{"formula": "N vacancy with added Cl near the Si3N4/Si(001) interface", "case": "0.1 Å into the Si from interface 1", "xc": "HSE06", "remark": "one site in one model; the defect moves or rebonds away from this site; includes a wider rearrangement of the stack; this method missed its lab check", "transition level above valence band of Si (+2/0) [eV]": 0.11}
{"formula": "N on Si's site near the interface of SiO2 on Si(001) (model 2)", "case": "0.8 Å into the amorphous SiO2 from interface 1", "xc": "HSE06", "remark": "one site in one model; one charge is only metastable; includes a wider rearrangement of the stack; its rebonding leaves an atom further out short of a bond; its depth differs with its charge; this method missed its lab check", "transition level above valence band of Si (+1/0) [eV]": 1.74}
{"formula": "V_Si near the interface of HfO2 over SiO2 on Si(110)", "case": "6.5 Å into the Si from interface 4, the lower (110) face of Si against SiO2, at a site bonded to 4 Si", "xc": "HISS", "remark": "one site in one model; a nearby site is lower; a lower state of another sort isn't counted; the same calculation in HSE06 missed its lab check", "transition level above valence band of Si (+1/0) [eV]": 0.36, "transition level above valence band of Si (0/-1) [eV]": 0.91, "transition level above valence band of Si (-1/-2) [eV]": 1.25}
{"formula": "Si vacancy near the Al2O3/Si(001) interface", "case": "8.6 Å into the Si from interface 1, the upper (001) face of Si against Al2O3, at a site bonded to 4 Si", "xc": "HISS", "remark": "one site in one model; one charge is only metastable; the defect moves or rebonds away from this site; the same calculation in HSE06 missed its lab check", "transition level above valence band of Si (-1/-2) [eV]": 1.44}
{"formula": "substitutional B on a threefold-coordinated Si site with three Si neighbors near the Si2N2O/Si(001) interface", "case": "1.0 Å into the Si from interface 2", "xc": "HISS", "remark": "one site in one model; the same calculation in HSE06 missed its lab check", "transition level above valence band of Si (0/-1) [eV]": 1.15}
{"formula": "near-interface O vacancy complexed with 2 H atoms at HfO2/Si(001)", "case": "1.1 Å into the amorphous HfO2 from interface 1, the upper (001) face of Si against HfO2", "xc": "HSE06", "remark": "one site in one model; this method missed its lab check", "transition level above valence band of Si (+2/0) [eV]": 0.98}
{"formula": "interstitial H near the interface of Si4O5N2 on Si(001)", "case": "0.0 Å into the amorphous Si4O5N2 from interface 1, bonded to 1 Si at charge +1, bonded to 1 Si at charge -1", "xc": "r2SCAN", "remark": "one site in one model; includes a wider rearrangement of the stack; its rebonding leaves an atom further out short of a bond; not converged with the cell's size; the same calculation in HSE06 missed its lab check", "transition level above valence band of Si (0/-1) [eV]": 0.39}